- Ti(CH3C(CH2)CH3)Br3 adsorbed on Al-terminated γ-TiAl(110): rev-vdW-DF2 (remark: some starts fell apart, so it may be short-lived) longest C-C bond length within the adsorbate 1.55 Å
- BHOC(CH3)(CHC(CH3)(O)) adsorbed on Ir(111): rev-vdW-DF2 (remark: some starts fell apart, so it may be short-lived) longest C-C bond length within the adsorbate 1.55 Å
- Al/Co-terminated CoAl(110) with adsorbed AlH(CH$_{2}$CHCH$_{2}$): rev-vdW-DF2 longest C-C bond length within the adsorbate 1.44 Å, Al-C bond length within the adsorbate 2.07 Å, Al-H bond length within the adsorbate 1.93 Å
- Sc(CH3C(O)CHC(CH2)O)(acac)2 adsorbed on Al/Sc-terminated Al3Sc(111), acac: acetylacetonate: rev-vdW-DF2 longest C-C bond length within the adsorbate 1.53 Å, longest Sc-O bond length within the adsorbate 2.19 Å, longest C-O bond length within the adsorbate 1.45 Å
- surface ring cyclo[CH(SiI)CHCHCHCH] on Si-terminated IrSi(011) (in the setting with b < a < c): rev-vdW-DF2 longest C-C bond length within the adsorbate 1.56 Å
- Co(Me-amd)2 adsorbed on Co/Si-terminated CoSi(100), Me-amd: N,N'-dimethylacetamidinate: rev-vdW-DF2 longest C-C bond length within the adsorbate 1.51 Å
- TaCp(CO)3 adsorbed on Al-terminated Al3Ta(110): rev-vdW-DF2 longest C-C bond length within the adsorbate 1.43 Å, longest C-O bond length within the adsorbate 1.45 Å
- Ti(HN(CH3)2)(N(CH3)2)(NH2)Cp adsorbed on N/Ti-terminated TiN(100): rev-vdW-DF2 longest C-C bond length within the adsorbate 1.45 Å
- cyclo[CH(SiH$_{3}$)CHCHCHCH] on Ru/Si-terminated CsCl-type RuSi(110): rev-vdW-DF2 longest C-C bond length within the adsorbate 1.53 Å
- Rh(acac)3 adsorbed on Si-terminated MnP-type RhSi(011) (axes b < a < c) precovered with 2.5 N(CH3)2 per nm², 1.58 nm² cell, acac: acetylacetonate: rev-vdW-DF2 longest C-C bond length within the adsorbate 1.51 Å, longest Rh-O bond length within the adsorbate 2.01 Å, C-O bond length within the adsorbate 1.28 Å
- SiH$_{2}$OC(CH$_{3}$)(CHC(CH$_{3}$)(O)) on CoSi$_{2}$(110) terminated by both Co and Si: rev-vdW-DF2 longest C-C bond length within the adsorbate 1.51 Å, longest C-O bond length within the adsorbate 1.50 Å, O-Si bond length within the adsorbate 1.74 Å, longest Si-H bond length within the adsorbate 1.70 Å
- cyclo-CH$_{2}$CH$_{2}$CH$_{2}$CH$_{2}$CH$_{2}$CH$_{2}$ adsorbed on Rh(211): rev-vdW-DF2 longest C-C bond length within the adsorbate 1.53 Å